## adsorbed SiCl3OC(CH3)(CHC(CH3)(O)) on CoSi2(110) with Co/Si termination
r2SCAN+rVV10//rev-vdW-DF2 results
remark: the same calculation in rev-vdW-DF2 missed its lab check; a lower, chelated state may have been missed
adsorption energy (negative if bound): -2.21 eV
formation energy (against CH4(g), H2O(g), SiH4(g), HCl(g) and H2(g)): 0.82 eV

## clean Ta(110) single-crystal surface, ordered monolayer of the thiol C4H10S (R-SH → RS* + ½ H2, R = butyl), 5.21 molecules/nm², 2 per cell
optB88-vdW on rev-vdW-DF2 geometries results
remark: not checked against measurements
reaction energy per molecule (from the uncoated surface and the gas, negative if favourable): -2.89 eV

## GeSi3 (P-4m2), interstitial C, an ordered alloy
HSE results
distance from the C atom to its nearest neighbour, Si (charge +1): 1.78 Å
distance from the C atom to its nearest neighbour, Si (charge 0): 1.74 Å
distance from the C atom to its nearest neighbour, Si (charge -1): 1.77 Å

## pristine TiN(100) compared to amorphous Si3N4 bearing NH2 (4.3 nm⁻²) and NH (4.3 nm⁻²), initial uptake of (2,4-dimethylpentadienyl)(ethylcyclopentadienyl)ruthenium after the inhibitor ethanol (100 Pa; a layer with a one-molecule gap in each cell wherever it stays), p_precursor = 10 Pa
transition-state theory on r2SCAN+rVV10 (no better than guessing on published processes) results
remark: this method missed its lab check on sticking probabilities; first steps on ideal surfaces, not a film's selectivity; one patch of a glass that a learned potential made; the slab has a lower form; this approach missed its lab check on selectivity; uptake on Si3N4 is rough; uptake on TiN(100) is rough
log10 of the uptake rate on TiN(100) over that on Si3N4 (250 °C): -23.8
log10 of the uptake rate on TiN(100) over that on Si3N4 (350 °C): -21.0

## clean (0001) facet of Ru, HfI4 adsorbed on a full inhibitor layer of acetylacetone (enol) (bound by Hacac → C5H7O2* + ½ H2; 2.5 per nm²), cell footprint 1.57 nm², gas pressure set to 10 Pa
transition-state theory on rev-vdW-DF2//r2SCAN+rVV10 results
remark: not checked against measurements; with estimated vibrations
log10 of the equilibrium fractional coverage by the intact molecule, ignoring reactions (250 °C): -8.6

## otherwise clean Si(001)-2×1 with one Sb atom occupying the closest equivalent top site that is not bonded to the site, reaction H* + H* → H2(g) (recombinative desorption) at the two atoms of one dimer (Si-H and Si-H), surface supercell of 2.36 nm²
r2SCAN+rVV10 results
zero-point correction to the activation barrier: -0.10 eV
zero-point correction to the reaction energy (to the separated products): -0.16 eV

## sapphire (alumina), fluorine substituting for oxygen neighboring an aluminum-site vacancy, charge state -1, total spin 1/2, approximate point group C1
DD-PBE0 on HSE06 geometries results
net spin on all the Al atoms: -0.01 electrons
net spin on all the F atoms: 0.00 electrons
net spin on all the O atoms: 1.01 electrons

## isolated neutral I–Tl diatomic system, lowest-energy electronic solution found
scalar-relativistic r2SCAN results
highest occupied orbital energy (1.5 Å apart): -4.10 eV
highest occupied orbital energy (1.6 Å apart): -4.28 eV
highest occupied orbital energy (1.8 Å apart): -4.66 eV
highest occupied orbital energy (2 Å apart): -5.09 eV
highest occupied orbital energy (2.2 Å apart): -5.54 eV
highest occupied orbital energy (2.4 Å apart): -5.92 eV

## gas-phase reaction Si(OtBu)4 + HF → SiF(OtBu)3 + tBuOH
transition-state theory on ωB97M(2)//PBE0-D3(BJ) results
remark: not checked against measurements; the barrier from the reactants' complex may be much higher
log10 of the rate per molecule in s⁻¹ under 100 Pa of the co-reactant (200 °C): -6.6
log10 of the rate per molecule in s⁻¹ under 100 Pa of the co-reactant (300 °C): -5.0
log10 of the rate per molecule in s⁻¹ under 100 Pa of the co-reactant (400 °C): -3.9

## the aqueous cleavage of the B-O bond of [B(OH)2F-OSiH3]⁻ (a cluster model of borosilicate glass) by water, 3 further explicit waters, in pure water, dissociative path
r2SCAN-D4/SMD//B3LYP-D4 results
remark: this method missed its lab check
Gibbs energy barrier at 25 °C (largest rise from the reactants or any minimum reached first): 49.5 kJ/mol
log10 of the Eyring rate per bond in s⁻¹ (25 °C, in pure water): 4.1

## amorphous Ga-Zn oxide (Ga:Zn = 1:2), Ga atom (neighbours O at 1.84, 1.84, 1.84 and 1.90 Å; nearest metal Zn at 2.99 Å; 3.62 Å from the defect) at an O vacancy holding one H (charge 0; as H on metal; the missing O was bonded to 3 Ga; nearest metals Ga at 1.7 Å, Ga at 1.9 Å, Ga at 2.1 Å, Zn at 2.6 Å and Zn at 3.4 Å)
HSE06 on r2SCAN geometries results
remark: a learned potential made the glass; it may ionize in a larger cell; this form is never the stable one in HSE06
net s spin on the atom (in its PAW sphere): 0.004 electrons
net p spin on the atom (in its PAW sphere): 0.003 electrons
net d spin on the atom (in its PAW sphere): 0.001 electrons

## isolated neutral C–Ir diatomic system, zero of energy at infinitely separated atoms, lowest electronic state obtained
scalar-relativistic r2SCAN results
remark: not checked against measurements
interaction energy (0.2 Å apart): 7286.6 eV
interaction energy (0.25 Å apart): 4467.7 eV
interaction energy (0.3 Å apart): 2919.3 eV
interaction energy (0.35 Å apart): 1967.1 eV
interaction energy (0.4 Å apart): 1360.7 eV
interaction energy (0.45 Å apart): 967.8 eV

## vanadium (Im-3m, no. 229), interstitial nitrogen atom, most stable position, N coordination: 6 V, N source: N2(g)
r2SCAN+rVV10 on rescaled r2SCAN geometries results
remark: the same calculation in r2SCAN missed its lab check on heats of solution; run without spin, though r2SCAN would give the crystal moments
solution energy (without zero-point energy): -3.41 eV
solution energy (with zero-point energy from r2SCAN): -3.38 eV

## N vacancy in the interfacial region of pseudomorphic Al0.25Ga0.75N on GaN(0001), GaN (0001) Ga-face against Al0.25Ga0.75N, interface 1, 6.0 Å into Al0.25Ga0.75N, site bonded to 1 Al + 3 Ga
HISS results
remark: one site in one model; the same calculation in HSE06 missed its lab check
effective correlation energy U (charge +2): -0.19 eV
effective correlation energy U (charge +1): 2.81 eV
effective correlation energy U (charge 0): 0.17 eV

## InGaZnO4 in a low-density amorphous state at 4.75 g/cm³, In atom (bonded to 5 O; 2.54 Å from the defect) at interstitial H (charge -1; as a hydroxyl; nearest metals Ga at 2.4 Å, Zn at 2.5 Å, In at 2.5 Å, Zn at 3.0 Å and In at 3.0 Å)
LAK on r2SCAN geometries results
remark: such values missed their lab check, which had only other elements; a learned potential made the glass; it may ionize in a larger cell; metals trap two of the electrons, and in HSE06 such forms are almost never as stable as charge +1
quadrupole coupling C_Q of ¹¹⁵In: 121 MHz

## diamond cubic silicon, substitutional aluminum atom neighboring a substitutional platinum atom, charge 0, spin 1/2, about C1 symmetry, nucleus: Si with 3 Si at 2.34 to 2.36 Å and 1 Pt at 2.35 Å, with the most spin
HSE results
remark: the isotropic part lacks core polarization
principal ²⁹Si hyperfine value (smallest in size): -43.2 MHz
principal ²⁹Si hyperfine value (middle in size): -44.1 MHz
principal ²⁹Si hyperfine value (largest in size): -121 MHz